First-principles data

Task: estimate the SCAN+rVV10 result for PbCa3O4 in Pm-3m, cubic.
Answer: calculated smallest direct gap 1.198 eV

Task: estimate the r2SCAN+D3(BJ) result for C14H16Ag2N6O8 in P-1, triclinic (remark: without LO-TO splitting).
Answer: highest zone-center phonon frequency 3221 cm⁻¹

Q: What does r2SCAN meta-GGA give for FeMnO3 in P21/m, monoclinic (at 4 GPa)?
A: The longest distance from O to its first shell of neighbours is 2.255 Å and the change in volume is -3.001 %.

Task: estimate the PET-OMAD-S (machine-learned potential) result for Ga2AlAs2P in P3m1, trigonal (remark: without LO-TO splitting).
Answer: highest zone-center phonon frequency 409 cm⁻¹

Task: estimate the r2SCAN meta-GGA result for scheelite-type SrZnF4 (+0.5% biaxial strain in the (100) plane).
Answer: onset of strong absorption (10 per μm) 7.089 eV, reflectance at 589 nm 3.744 %, refractive index at 589 nm 1.480, extinction coefficient at 589 nm 0.000, refractive index at 193 nm 1.658 and extinction coefficient at 193 nm 0.087
Experiment gives unstrained SrZnF4 (I41/a) a refractive index of 1.455 (at 589 nm, mean index of uniaxial crystal).

Task: estimate the DFT (PBEsol) result for Fe5MnPd4 in Cmmm, orthorhombic.
Answer: net magnetic moment 1.87 μB per atom

Task: estimate the r2SCAN+rVV10 result for SiC2O4 in C2/c, monoclinic.
Answer: volume 12.6 Å³ per atom

Q: What does DFT (PBEsol) give for titanium orthosilicate (TiSiO4) in Pmmm, orthorhombic (-1% biaxial strain in the (001) plane)?
A: The longest distance from Ti to its first shell of neighbours is 1.972 Å and the strain normal to the (001) plane is 0.365 %.